orthorhombic Pd1 Zn2 Zr1 [Cmcm, no. 63]
functional: r²SCAN
calculated band gap: 0.00 eV

orthorhombic cadmium antimonide (CdSb) [Pbca, no. 61]
functional: r²SCAN+rVV10
calculated least direct gap: 0.59 eV
calculated band gap with spin-orbit coupling: 0.31 eV
experiment: band gap = 0.5 eV